I-substituted ZnSe (F-43m, 3.12% I occupancy on the Se site, 6.9×10²⁰ cm⁻³), without spin-orbit coupling, periodic arrangement of neutral dopant atoms, undoped bulk r2SCAN cell dimensions | TASK on r2SCAN geometries (remark: not checked against measurements) | shift of the valence band edge on doping (aligned at the host's cores): -0.053 eV | spectral weight kept by the valence band edge: 98 % | share of the valence band edge on I: 1.4 % | shift of the conduction band edge on doping (aligned at the host's cores): -0.065 eV | spectral weight kept by the conduction band edge: 98 % | share of the conduction band edge on I: 0.8 %
2H-MoSe2:Os (P63/mmc, [Os] = 6.7×10²⁰ cm⁻³, 4.17% of Mo sites), bulk van der Waals crystal, ordered neutral dopants, lattice fixed at undoped-host r2SCAN+rVV10 values, mm2 (C2v) site, without spin-orbit coupling | r2SCAN on r2SCAN+rVV10 geometries (remark: not checked against measurements; another form is close in energy, and other methods may prefer it) | shift of the valence band edge on doping (aligned at the host's cores): -0.062 eV | spectral weight kept by the valence band edge: 90 % | share of the valence band edge on Os: 4.9 % | shift of the conduction band edge on doping (aligned at the host's cores): -0.056 eV | spectral weight kept by the conduction band edge: 79 % | share of the conduction band edge on Os: 8.1 %
germanium-doped diamond (Fd-3m, 3.12% of C sites substituted, 5.5×10²¹ cm⁻³), without spin-orbit coupling, periodic arrangement of neutral dopant atoms, undoped bulk r2SCAN cell dimensions | DFT (r2SCAN) (remark: not checked against measurements) | shift of the valence band edge on doping (aligned at the host's cores): 0.345 eV | spectral weight kept by the valence band edge: 85 % | share of the valence band edge on Ge: 9.0 % | shift of the conduction band edge on doping (aligned at the host's cores): 0.002 eV | spectral weight kept by the conduction band edge: 93 % | share of the conduction band edge on Ge: 7.7 %
2H-MoTe2 (P63/mmc) with V on 3.12% of the Mo sites (4.1×10²⁰ cm⁻³), bulk layered crystal, periodic array of neutral dopants, at the undoped r2SCAN+rVV10 lattice, no spin-orbit coupling | r2SCAN on r2SCAN+rVV10 geometries (remark: not checked against measurements) | shift of the valence band edge on doping (aligned at the host's cores): 0.049 eV | spectral weight kept by the valence band edge: 93 % | share of the valence band edge on V: 5.5 % | spin splitting of the valence band edge (minority minus majority): 0.011 eV | shift of the conduction band edge on doping (aligned at the host's cores): 0.020 eV | spectral weight kept by the conduction band edge: 99 %